DFT-PBEsol run on Ni2Si (Pnma, No. 62), random distribution of interstitial oxygen, 6.2 per 100 lattice sites finished: typical O–O nearest-neighbor distance = 4.22 angstrom, typical distance d(O–Si) to the closest Si atom = 1.76 angstrom, typical distance d(O–Ni) to the closest Ni atom = 2.06 angstrom, typical Si–Si nearest-neighbor distance = 3.06 angstrom, typical distance d(Si–Ni) to the closest Ni atom = 2.26 angstrom, typical Ni–Ni nearest-neighbor distance = 2.49 angstrom